{"compound": "Zr(NEtMe)4 adsorbed on bare TiN(111), ending in Ti", "system": "adsorbed without dissociation, 0.68/nm²", "method": "r²SCAN+rVV10", "remark": "the slab's magnetism is unchecked; the slab's magnetism is probably much exaggerated; at best metastable, as a reacted form is lower in r2SCAN+rVV10", "d_min(C_ads-Ti_surf) [angstrom]": 2.67, "d_min(N_ads-Ti_surf) [angstrom]": 2.24, "d_min(H_ads-Ti_surf) [angstrom]": 2.18, "largest change in Zr–N bond distance upon adsorption [angstrom]": 0.165, "largest change in C–H bond distance upon adsorption [angstrom]": 0.025, "largest change in C–N bond distance upon adsorption [angstrom]": 0.020}
{"compound": "C2H4 adsorbed on bare Ti(0001)", "system": "coverage 0.84 per nm², intact", "method": "vdW-DF2", "remark": "at best metastable, as a reacted form is lower in r2SCAN+rVV10", "d_min(C_ads-Ti_surf) [angstrom]": 2.25}